formula & symmetry & case & method & result \\
\hline
(100)-oriented beta-tin-type InSb surface & - & 14.5 Å thick film & DFT (PBEsol) & mean nearest-neighbor separation 2.962 angstrom; film thickness (nucleus to nucleus) 11.74 angstrom; separation of the closest pair of atoms 2.947 angstrom \\
(11-20)-oriented trigonal Al2NP surface & P3m1, no. 156 & 3.5 Å thick film & DFT (PBE) & mean nearest-neighbor separation 1.918 angstrom; film thickness (nucleus to nucleus) 2.773 angstrom; separation of the closest pair of atoms 1.785 angstrom \\
(010)-oriented monoclinic TaAsP surface & C2/m, no. 12 & 10.0 Å thick film & DFT (r2SCAN) & mean nearest-neighbor separation 2.445 angstrom; film thickness (nucleus to nucleus) 8.520 angstrom; separation of the closest pair of atoms 2.194 angstrom \\
(110)-oriented tetragonal SnPbS2 surface & P4/mmm, no. 123 & 11.7 Å thick film & DFT (PBEsol) & mean nearest-neighbor separation 2.633 angstrom; film thickness (nucleus to nucleus) 8.908 angstrom; separation of the closest pair of atoms 2.563 angstrom \\
(11-20)-oriented rhombohedral TiHfCN surface & R3m, no. 160 & 9.4 Å thick film & DFT (PBEsol) & mean nearest-neighbor separation 2.087 angstrom; film thickness (nucleus to nucleus) 7.831 angstrom; separation of the closest pair of atoms 1.993 angstrom \\
Ni2AuSn & Cmcm & (001) surface, 6.4 Å film & DFT (PBEsol) & mean nearest-neighbor separation 2.582 angstrom; film thickness (nucleus to nucleus) 4.638 angstrom; separation of the closest pair of atoms 2.501 angstrom \\
monoclinic ordered Cd0.5Zn0.5Cl2 & P2/m, no. 10 & freestanding sheet, 3-layer stack & PBE+D3(BJ) & mean nearest-neighbor separation 2.510 angstrom; distance between the outermost atomic planes 14.64 angstrom; mean spacing of neighbouring layers 5.883 angstrom \\
CoNi2Si6 & Immm & (001) surface, 5.7 Å film & DFT (PBEsol) & mean nearest-neighbor separation 2.305 angstrom; film thickness (nucleus to nucleus) 3.823 angstrom; separation of the closest pair of atoms 2.300 angstrom \\